DFT results

When a (010)-oriented AlGa2As3 surface (Cmc2_1, no. 36) (10.4 Å film) is calculated with r2SCAN meta-GGA, the E_vac − E_VBM is 5.29 eV. We ran DFT (PBEsol) on a film with its surfaces parallel to the (110) planes of PtNi2 (about 8 Å thick ({100} on the underlying cubic axes), with Fe for the outermost Pt) and found that its average DOS within approximately ±0.2 eV of the Fermi level is 1.157 states/eV per atom, its spin polarization ratio near the Fermi energy is -64.02 % and its largest single-site spin moment (m_max) is 3.079 μB.